- Fe3Ga (Pm-3n), gallium-site lead, 1 out of 8: DFT-PBEsol unit-cell parameter a 4.568 angstrom, average bond length at the dopant site (12 nearest neighbors) 2.666 angstrom, ΔV/V (per-atom volumes) 2.634 %
- SrCuBi (P4/nmm), strontium-site barium, doped with 25% barium: DFT-r2SCAN unit-cell parameter a 4.744 angstrom, lattice constant c 7.514 angstrom, average bond length at the dopant site (10 nearest neighbors) 3.484 angstrom, ΔV/V (per-atom volumes) 3.390 %
- Heusler ScNi2In, scandium-site hafnium, 1 out of 8: DFT-r2SCAN unit-cell parameter a 6.224 angstrom, average bond length at the dopant site (8 nearest neighbors) 2.662 angstrom, ΔV/V (per-atom volumes) 0.083 %
- Ti4Al5 (I4/mmm): DFT-r2SCAN unit-cell parameter a 8.681 angstrom, lattice constant c 3.833 angstrom
- YPb2SbO6 (C2/m), yttrium-site zirconium, 1 out of 4: DFT-r2SCAN unit-cell parameter a 10.03 angstrom, lattice constant b 5.837 angstrom, lattice constant c 5.944 angstrom, average bond length at the dopant site (6 nearest neighbors) 2.123 angstrom, ΔV/V (per-atom volumes) -0.971 %
- Ru2PtCuAl2 (Cmmm): DFT-r2SCAN unit-cell parameter a 4.187 angstrom, lattice constant b 12.65 angstrom, lattice constant c 3.006 angstrom
- strontium orthostannate (P42/ncm): DFT-HSE06 unit-cell parameter a 5.780 angstrom, lattice constant c 12.43 angstrom
- Au8Zn2Sn (C2/m): DFT-r2SCAN unit-cell parameter a 14.87 angstrom, lattice constant b 4.013 angstrom, lattice constant c 6.727 angstrom, ρ 15.65 g/cm3, mean nearest-neighbour (NN) spacing 2.704 angstrom, lattice angle β of the conventional cell 105.3 °
- In2AlAs3 (P21), aluminum-site lead, 1 out of 4: DFT-r2SCAN unit-cell parameter a 4.273 angstrom, lattice constant b 6.964 angstrom, lattice constant c 11.24 angstrom, average bond length at the dopant site (4 nearest neighbors) 2.767 angstrom, ΔV/V (per-atom volumes) 3.659 %
- PtPd5Cu6 (C2/m), copper-site silver (next to 6 Pd and 2 Pt), 1 out of 18: DFT-r2SCAN unit-cell parameter a 4.245 angstrom, lattice constant b 12.73 angstrom, lattice constant c 5.962 angstrom, average bond length at the dopant site (8 nearest neighbors) 2.689 angstrom, ΔV/V (per-atom volumes) 1.328 %
- Mg2Pb2SnS5 (R3m), P substituting for S (site 1 of 5), 1 in 15: DFT-r2SCAN unit-cell parameter a 3.948 angstrom, lattice constant c 50.02 angstrom, average bond length at the dopant site (6 nearest neighbors) 2.755 angstrom, ΔV/V (per-atom volumes) -0.514 %
- Y2MnNiO6 (C2/m): DFT-r2SCAN unit-cell parameter a 9.259 angstrom, lattice constant b 5.281 angstrom, lattice constant c 5.363 angstrom